According to r²SCAN, Ni<sub>5</sub>Pt<sub>4</sub> [C2/m, No. 12] has an atomic volume of 13 A^3/atom. At the GGA-PBEsol level, BiAlS<sub>2</sub> [P2/c, No. 13] shows an atomic volume of 22 A^3/atom.